First-principles data

Sr2ZrRuO6 (space group C2/m) by MS2 (remark: doubtful: it includes the strain energy of another functional's geometry) => formation energy -2.8 eV per atom
Na3NbO8 (space group I-42m) by SCAN (remark: doubtful: it includes the strain energy of another functional's geometry) => formation energy -1.5 eV per atom
TaNb3O8 (space group Cmmm), -0.5% uniaxial deformation along [001] by r2SCAN => volume 12 Å³ per atom
FeGeSi (space group Ima2), AFM stacking of FM (001) layers by PBEsol => net magnetic moment 0.0 μB per atom
ScGa2Al3N6 (space group Cm) by PET-MAD-S 1.6 (machine-learned potential) (remark: without LO-TO splitting) => highest zone-center phonon frequency 805 cm⁻¹
YGa2N3 (space group Immm) by PET-OMAD-S (machine-learned potential) => volume 11 Å³ per atom
WNbAl10 (space group P312), -2% uniaxial deformation along [0001] by vdW-DF (remark: doubtful) => density of states within about 0.4 eV of the Fermi level 0.295 states/eV per atom
As2S3, sheet by PBE+D3(BJ) => ionization potential 5.4 eV
anatase-type tin dioxide, +3% [001] uniaxial strain, lateral dimensions fixed by PBE0@PBE => calculated smallest direct gap 4.289 eV [measured: SnO2 (P42/mnm): band gap = 3.5 eV (n-type electrode)]
Mg3Cu3As4 (space group P-43m) by PBEsol (remark: without LO-TO splitting) => highest zone-center phonon frequency 281 cm⁻¹
CoAu2InBi (space group P3m1) by PBE => calculated band gap 0.0 eV
CuSn (space group P4/mmm) by PBE => density 7.929 g/cm³, mean distance to the nearest neighbour 2.933 Å, lattice constant a 3.194 Å, lattice constant c 3.740 Å, mean distance from the Sn site to its 12 nearest neighbours 3.020 Å
Sn4SSeTe2 (space group Pm), same cell size and shape as Ge4SSeTe2 by r2SCAN (remark: doubtful) => density of states within about 0.2 eV of the Fermi level 0.041 states/eV per atom
NaCu3Ru2S6 (space group C2/m) by PBE => shortest distance from Na to its first shell of neighbours 2.800 Å, longest distance from Na to its first shell of neighbours 2.867 Å
TaWC2 (space group R-3m), +1.2% uniaxial deformation along [0001] by PBEsol => density of states within about 0.2 eV of the Fermi level 0.380 states/eV per atom, mean Fermi velocity 7.485 10⁵ m/s
TiPdZn2 (space group Fm-3m), +0.8% uniaxial deformation along [110] by revPBE => density of states within about 0.2 eV of the Fermi level 0.506 states/eV per atom, mean Fermi velocity 3.114 10⁵ m/s
Cu6InAuS4 (space group R-3), -1% biaxial strain parallel to (10-10) by PBEsol (remark: doubtful: the cells may differ in a second way, such as a distortion that only some of them made, so their differences needn't come from the stated change) => density 7.158 g/cm³, mean distance to the nearest neighbour 2.405 Å, shortest distance from Cu to its first shell of neighbours 2.346 Å, longest distance from Cu to its first shell of neighbours 2.620 Å, strain normal to the (10-10) plane 1.191 %
MoS2 (molybdenum disulfide), two-dimensional structure by Stillinger-Weber (force field) (remark: without LO-TO splitting) => highest zone-center phonon frequency 506 cm⁻¹
NaLiMn2S4 (space group Pm), -3% biaxial strain parallel to (001) by MACE-MPA-0 (machine-learned potential) => volume 21 Å³ per atom
PbZnO2 (space group P4/nmm) by rev-vdW-DF2 => formation energy -1.2 eV per atom
Al2TaNbO8 (space group C2) by PBEsol => formation energy -2.9 eV per atom
TaTi3Si4 (space group Pmmm), +0.8% uniaxial deformation along [100] by PET-OMAD-S (machine-learned potential) => energy relative to the unstrained cell 0.273 meV/atom, uniaxial stress, positive in tension 0.785 GPa
Al2SeS (space group P63mc) by PET-MAD-S 1.6+D3(BJ) (machine-learned potential) => volume 23 Å³ per atom
InBSF4 (space group F-43m) by PBE => volume 13 Å³ per atom